Formula & Symmetry & Theory & Remark & Conduction-band effective mass [m0] \\
\hline
Te4O4SeS3 & Cm, no. 8 & DFT (LDA) & - & 0.27 \\
AlCs2Cl5 & I4mm, no. 107 & r2SCAN+D4 & - & 0.60 \\
CsBiS2 & R-3m & DFT-PBEsol & - & 0.23 \\
ZnAg2SiSe4 & Pc, no. 7 & DFT-PBEsol & - & 0.10 \\
NiZrF6 & R-3 & DFT-HSE06 & doubtful & 1.69 \\
LuSeCl & F-43m, no. 216 & DFT-r2SCAN & - & 0.50 \\
Al3GaIn3As7 & R3m, no. 160 & DFT-r2SCAN & - & 0.08 \\
Na2TlPO4 & I-42m & DFT-PBEsol & - & 0.65 \\
Sr4GeSI2 & P2/m & DFT-r2SCAN & doubtful & 0.35 \\
NbLuSe4 & P2/c, no. 13 & DFT-r2SCAN & - & 1.12 \\
AlInZn3S6 & R3, no. 146 & PBEsol+D3(BJ) & - & 0.21 \\
ZnIn3PTe2Se2 & P1 & DFT-r2SCAN & - & 0.12 \\
Hg4CdS5 & I-4m2 & DFT-HSE06 & - & 0.07 \\
ordered KAlSe1.5Te0.5 & C2, no. 5 & DFT-PBEsol & - & 0.25 \\
ordered Zn0.5Cd0.5Br2 & P2221, no. 17 & optB88-vdW & - & 0.34 \\
ordered ZnSnP1.5As0.5 & C2, no. 5 & HISS & - & 0.11 \\
Cu2Ga2STe3 & C2 & N12 & - & 0.08 \\
ordered Sr0.25Ca0.75S & Cmmm, no. 65 & r2SCAN+D3(BJ)-ATM & doubtful & 0.42 \\
YGaN2 & P2/m & r2SCAN+D3(BJ)-ATM & - & 0.16 \\
Bi3Ga3TeSe5 & Cm, no. 8 & DFT-r2SCAN & doubtful: the gap is so narrow that the bands may be inverted & 0.15 \\
Ag2KPTe4 & I-42m, no. 121 & mBJ & - & 0.68 \\
SnCdNa2Se4 & I-4, no. 82 & r2SCAN+D3(BJ)-ATM & - & 0.26 \\
Cd2YPO6 & R-3 & DFT-PBEsol & - & 0.33 \\
ordered Ba0.5Sr0.5C2 & P-1, no. 2 & optB88-vdW & - & 0.54 \\